Calculated properties

When the reaction Ti(CH3)Cl3* → TiCl3* + CH3* on Al-terminated Al3Ti(110) precovered with 7.1 CH3 per nm² (supercell area of 1.4 nm²) is calculated with r2SCAN+rVV10//rev-vdW-DF2 (remark: the same calculation in rev-vdW-DF2 missed its lab check on clean surfaces' barriers; the layer has a lower arrangement that the search missed; the saddle has no imaginary mode on a rigid slab; the program warned about an electronic state; the search may have missed a lower arrangement of the layer; the layer is metastable; a lower path may have been missed), the E_a,app (from the gas-phase reactant) is 0.85 eV.
We ran r2SCAN+rVV10 on Nb single atom + V_S(top) + V_S(bottom), nearest pair, in free-standing 1T-SnS2 monolayer (remark: this method missed its lab check) and found that its penetration transition-state energy vs. free atom is -5.13 eV, its transition-state energy of through-layer migration, bulk niobium as reference is 1.63 eV and its transition-state energy for passing through the sheet, relative to an adatom on the pristine sheet is 0.29 eV.